Computed values

- Sc2Ge3 (Immm): DFT (r2SCAN) formation energy from the elements -0.67 eV per atom
- Co7Ni2 (No. 162): DFT (PBEsol) net magnetization 1.39 μB/atom
- HfTaAlC (No. 187): DFT (LDA) compression modulus 184 GPa
- RhIn2 (No. 123): DFT (r2SCAN) net magnetization 0.00 μB/atom
- SrCu2O2 (No. 141): DFT (r2SCAN) theoretical energy gap 2.12 eV; vs experimental value: band gap = 3.2 eV (p-type)
- Zr2Fe2Co15 (No. 166): DFT (r2SCAN) theoretical energy gap 0.00 eV
- ScRhTe (F-43m), interstitial H: r²SCAN+rVV10, against HSE06's band edges ionization energy of the deepest defect level, measured from the nearer band edge 0.24 eV, donor transition level below the conduction band minimum 0.83 eV, acceptor transition level relative to the valence band maximum 0.24 eV, formation energy of H_i⁺ at the VBM 1.71 eV
- AgCuHgSnSe4 (No. 82): r²SCANh formation energy from the elements -0.34 eV per atom